At the r2SCAN+rVV10 level, Gd4SiCl6 [Pbam] shows a ⟨q_Bader⟩(Gd) of 1.70 e, a ⟨q_Bader⟩(Si) of -2.12 e and a ⟨q_Bader⟩(Cl) of -0.78 e.

According to DFT-r2SCAN, Ti12PdZn3 [P4/mmm] has a first-neighbor distance r(Ti–Pd) of 2.83 Å, a nearest-neighbour Ti–Ti distance of 2.83 Å and a first-neighbor distance r(Ti–Zn) of 2.83 Å.